ZnCo2Ge (Fm-3m): calculated and measured properties

### Lattice constant a
| source | value | notes |
|---|---|---|
| measured | 5.74 Å | MnCu2Al type |
| PBE | 5.744 Å | calculated |
| PBEsol | 5.659 Å | calculated |